Calculations on triclinic Au4P2S6 (P1) with HSE06 hybrid DFT yield a calculated band gap of 2.20 eV.

Calculations on rhombohedral Sn2HgPtLu2 (R3m) with HSE06 hybrid DFT yield a calculated band gap of 0.29 eV.

With r2SCAN meta-GGA, we obtain for double perovskite MoLa2LiO6 a calculated band gap of 0.27 eV.

With DFT (PBE), we obtain for tetragonal Mn3Ge a calculated band gap of 0.00 eV. In experiments on Mn3Ge (phase not stated), the band gap is 0 eV (a metal, no gap).

With HSE06 hybrid DFT, we obtain for hexagonal rubidium manganese tribromide (RbMnBr3) (P6_3/mmc) a calculated band gap of 4.62 eV.

With r2SCAN meta-GGA, we obtain for hexagonal VRbBr3 (P6_3/mmc) a calculated band gap of 2.47 eV.

Calculations on FeNbO4 (I41md) with HSE06 hybrid DFT yield a calculated band gap of 3.33 eV. Experimentally, FeNbO4 (phase not stated) has an optical gap of 2.05 eV (indirect, photoelectrolysis quantum efficiency).

With r2SCAN+rVV10, we obtain for Ba(OH)2·H2O (Pm) a calculated band gap of 5.17 eV.

With r2SCAN+U, we obtain for monoclinic Li17Mn7O25Se (Cm) a calculated band gap of 0.25 eV.

With HSE06 hybrid DFT, we obtain for monoclinic BiNaO2 (Cc) a calculated band gap of 2.03 eV.

With r2SCAN meta-GGA, we obtain for orthorhombic In2IrLa (Cmcm) a calculated band gap of 0.00 eV.

Calculations on rhombohedral WCdMg2O6 (R3) with r2SCAN meta-GGA yield a calculated band gap of 3.21 eV.

With r2SCAN meta-GGA, we obtain for tetragonal Pb2MgCa3 (I-42d) a calculated band gap of 0.91 eV.

With HSE06 hybrid DFT, we obtain for monoclinic AuHg3O2Br (Cc) a calculated band gap of 1.88 eV.

Calculations on triclinic caesium lead bromide (CsPbBr3) (P-1) with r2SCAN+rVV10 yield a calculated band gap of 3.48 eV.

Calculations on trigonal Mg5Se4I2 (P-3m1) with HSE06 hybrid DFT yield a calculated band gap of 2.75 eV.